Computed values

trigonal ScInGa2N4 (P3m1, trigonal), at 4.5 GPa by hybrid DFT (HSE06) → calculated lowest direct bandgap 2.325 eV
spinel MgSc2Se4 (Fd-3m) by DFT (r2SCAN) → formation energy per atom -1.84 eV atom⁻¹
RaSrBr4 (R-3m), +3% biaxial strain in the (0001) plane by DFT (r2SCAN) → lowest optical phonon frequency at Γ (imaginary shown as negative) 39.59 cm^-1, average high-frequency dielectric constant 3.014, long-wavelength index of refraction (isotropic average) 1.736, signed birefringence (nε − nω) -0.004
CuAu-ordered copper thiogallate (P-4m2, tetragonal) by DFT-PBEsol → harmonic average of the effective mass of holes over crystal directions 0.300 m_e, G_Hill 37.08 GPa, Young's modulus (Voigt–Reuss–Hill average) 97.51 GPa, elastic tensor component C11 147.6 GPa, elastic tensor component C12 43.86 GPa, elastic tensor component C13 72.15 GPa [lab value: CuGaS2 (chalcopyrite, I-42d): hole mass 0.69 m_e]